Calculated properties

With B3LYP-D3(BJ) energies with OrbMol vibrations in transition-state theory and a hole-coating simulation, we obtain for BCl3 at T = 100 °C a log10(coated area/total area) for the slower surface of -4.19. With B3LYP-D3(BJ) energies with OrbMol vibrations in transition-state theory and a hole-coating simulation, we obtain for SiH3(NiPr2), 100 °C a log10(coated area/total area) for the slower surface of -9.25.